Computed values

## GaMe3 adsorbed on fluorinated α-Al2O3(0001), with 15.3 bridging F per nm², adsorbed without dissociation, 0.73/nm²
r²SCAN+rVV10 results
shortest non-bonded adsorbate Ga to surface F distance: 3.20 angstrom